| formula | theory | remark | thermodynamic threshold energy at 0 K [eV] |
|---|---|---|---|
| dissociative attachment process e + SiI4 → I⁻ + SiI3 in the gas phase | r2SCAN-D4//ωB97X-D3(BJ) | not checked against measurements | -0.35 |